MACE-MPA-0 (machine-learned potential) gives PbSnO3 (R3c, No. 161) an elastic constant C44 of 54.24 GPa, a Poisson's ratio (Hill average) of 0.276, a longitudinal speed of sound in a polycrystal of 4.625 km/s, a transverse speed of sound in a polycrystal of 2.573 km/s and an elastic Debye temperature of 352.5 K. PET-OMat-S (machine-learned potential) predicts that Mn2ZnC (R-3m, No. 166) has an elastic constant C44 of 60.76 GPa, a Poisson's ratio (Hill average) of 0.300, a longitudinal speed of sound in a polycrystal of 5.938 km/s, a transverse speed of sound in a polycrystal of 3.176 km/s and an elastic Debye temperature of 471.9 K. SevenNet-l3i5 (machine-learned potential) gives TlAsTe2 (R-3m) an elastic constant C44 of 19.10 GPa, a Poisson's ratio (Hill average) of 0.314, a longitudinal speed of sound in a polycrystal of 2.561 km/s, a transverse speed of sound in a polycrystal of 1.334 km/s and an elastic Debye temperature of 140.5 K. PET-MAD-S 1.6 (machine-learned potential) gives ZrZn2Sb (I-4m2, No. 119) an elastic constant C44 of 58.23 GPa, a Poisson's ratio (Hill average) of 0.243, a longitudinal speed of sound in a polycrystal of 4.734 km/s, a transverse speed of sound in a polycrystal of 2.758 km/s and an elastic Debye temperature of 343.6 K.